When the etch step (*N)SiF3 + HF(g) + HF(g) → *NH + HF(g) + SiF4(g) (HF breaking the last Si-N back bond, with a second HF as the proton's relay; once the site has reacted with 2 HF; the site also has a dative bond to *NH2) on a-Si3N4 surface at coverages of 4.3 nm⁻² for NH2 and 4.3 nm⁻² for NH (attack on the 1.73 Å bond of Si, initially 1.61, 1.61 and 1.63 Å from its three F neighbours and 1.73 and 2.15 Å from its two N neighbours, 1.16 nm² slab cell) is calculated with r2SCAN+rVV10 (remark: not checked against measurements; its edge-sharing tetrahedra may be unusually reactive; one patch of a glass that a learned potential made; one site of one small amorphous model; the surface is metastable, as it has a lower form), the energy of reaction for infinitely separated reactants and products is -0.49 eV.
We ran r2SCAN meta-GGA on an O atom (bonded to 1 In, 1 Ga and 2 Zn; to 1 In, 1 Ga and 1 Zn without the defect; 2.96 Å from the defect) at an O vacancy (charge +2; the missing O was bonded to 1 In and 3 Zn; nearest metals Zn at 2.0 Å, Zn at 2.0 Å, In at 2.4 Å, Zn at 2.5 Å and Zn at 2.9 Å) in a-InGaZnO (In:Ga:Zn = 1:3:6) (remark: not checked against measurements; a learned potential made the glass; without the cell's charged background, about 0.2 eV higher per unit of positive charge; with the core hole its sign may differ) and found that its initial-state contribution to the O 1s binding energy shift from the average over O atoms in the defect-free film is 0.17 eV and its initial-state oxygen 1s core-electron binding energy minus that of the same atom without the defect is 0.44 eV.
We ran HSE06 on r2SCAN geometries on a Ga atom (bonded to 4 O; 3.31 Å from the defect) at an O vacancy holding two H (charge +2; as one H on metal and a hydroxyl; the missing O was bonded to 3 Ga; nearest metals Ga at 1.9 Å, Ga at 2.3 Å, Ga at 2.5 Å, Ga at 2.7 Å and Ga at 2.9 Å) in amorphous Ga2O3 (remark: such values missed their lab check; a learned potential made the glass) and found that its ⁷¹Ga quadrupolar coupling constant C_Q is 19.6 MHz.
When diffusion of interstitial C in zirconium disilicide (Cmcm, No. 63) is calculated with RPBE on rescaled r2SCAN geometries (remark: not checked against measurements; one hop wasn't confirmed by a DFT saddle, so a barrier may be higher), the migration energy Em along [001] excluding zero-point energy is 1.13 eV and the activation energy for migration parallel to [001] including r2SCAN zero-point energy is 1.09 eV.